{"compound": "Ag2B", "space_group": "#58", "method": "r2SCAN+SOC", "electronic DOS in a window of about ±0.2 eV centered on the Fermi energy [states/eV per atom]": 0.398}
{"compound": "Sc2S", "space_group": "#129", "method": "r2SCAN", "product of resistivity and electron mean free path along the c direction [10⁻¹⁶ Ω m²]": 21.23}
{"compound": "Mg2BiN3", "space_group": "#36", "method": "PBEsol", "remark": "doubtful: two programs disagree under PBEsol", "formation energy from the elements [eV atom⁻¹]": -0.14}
{"compound": "ordered Cs0.25K0.5Li0.25Cl", "space_group": "#65", "method": "rev-vdW-DF2", "K_0 [GPa]": 19}
{"compound": "Y2SiSe", "space_group": "#123", "method": "r2SCAN+SOC", "atomic volume [A^3/atom]": 24.5}
{"compound": "ordered LiTlS0.5Te1.5", "space_group": "#5", "method": "r2SCAN+D4", "remark": "doubtful: it includes the strain energy of another functional's geometry", "formation energy from the elements [eV atom⁻¹]": -0.60}
{"compound": "Ta5Ru", "space_group": "#65", "system": "+4.5% uniaxial strain parallel to [100]", "method": "r2SCAN", "largest Ru–ligand distance in the first coordination shell [Å]": 2.906, "mean strain normal to the load axis [%]": -1.283}
{"compound": "K2PdH2", "space_group": "#139", "method": "PBEsol", "atomic volume [A^3/atom]": 20.1}
{"compound": "LiCa2AgF6", "space_group": "#146", "method": "PBEsol", "Voigt–Reuss–Hill shear modulus [GPa]": 19.35, "Young's modulus E in the Hill approximation [GPa]": 52.21, "single-crystal elastic constant C11 [GPa]": 92.94, "single-crystal elastic constant C12 [GPa]": 53.65, "single-crystal elastic constant C13 [GPa]": 43.71}
{"compound": "ordered Al2Sb0.5As0.5Bi", "space_group": "#82", "method": "WC", "formation energy from the elements [eV atom⁻¹]": -0.10}
{"compound": "TiVSn2O8", "space_group": "Immm", "method": "mBEEF", "calculated band-gap energy [eV]": 0.89}
{"compound": "La2AlInO6", "space_group": "R-3", "method": "r2SCAN", "remark": "doubtful", "directionally averaged hole effective mass (harmonic mean) [m0]": 1.539}
{"compound": "Cu2TeI6", "space_group": "#148", "method": "optB88-vdW", "lowest optical-branch frequency at the BZ center (negative for an imaginary mode) [1/cm]": 33.34}
{"compound": "Mo4RhPt3", "space_group": "#38", "method": "HSE06", "electronic DOS in a window of about ±0.2 eV centered on the Fermi energy [states/eV per atom]": 0.431}
{"compound": "HfNbSi2C4", "space_group": "#156", "system": "(0001) in-plane biaxial strain of -2.25%", "method": "MS2", "electronic DOS in a window of about ±0.2 eV centered on the Fermi energy [states/eV per atom]": 0.385}
{"compound": "ordered Hf0.5Ti0.5SiO4", "space_group": "#21", "system": "-0.75% uniaxial strain parallel to [010]", "method": "PET-MAD-S 1.6+D3(BJ) (machine-learned potential)", "E_strain [meV/atom]": 0.409, "uniaxial tensile stress (negative in compression) [GPa]": -1.589}
{"compound": "ordered Ga0.5Al0.5Te0.5S0.5", "space_group": "#156", "system": "(0001) in-plane biaxial strain of -1.6%", "method": "LDA", "atomic volume [A^3/atom]": 24.5}
{"compound": "Ge3Si11", "space_group": "#119", "method": "GW (G0W0@r2SCAN)", "calculated band-gap energy [eV]": 1.07}
{"compound": "Ca2CrN2", "space_group": "#12", "method": "PBEsol", "electronic DOS in a window of about ±0.2 eV centered on the Fermi energy [states/eV per atom]": 0.391}
{"compound": "Pd3In2", "space_group": "#139", "system": "constrained to the Pd3Al2 lattice", "method": "r2SCAN", "average nearest-neighbour interatomic distance [Å]": 2.617, "mean In-site bond distance (CN = 8) [Å]": 2.642}
{"compound": "Ni2Ge", "space_group": "#194", "system": "(0001)-plane biaxial strain: +2%, cell clamped out of plane", "method": "PET-OMat-S (machine-learned potential)", "remark": "without LO-TO splitting", "maximum zone-center phonon frequency (no LO-TO splitting) [1/cm]": 260}
{"compound": "HfNbC", "space_group": "#31", "method": "HSE06", "formation energy from the elements [eV atom⁻¹]": -0.67}
{"compound": "CaNi4S4O4", "space_group": "#12", "method": "HSE03", "calculated band-gap energy [eV]": 0.00}
{"compound": "NbTa2Mo6", "space_group": "#162", "method": "PET-OMat-S (machine-learned potential)", "formation energy from the elements [eV atom⁻¹]": -0.10}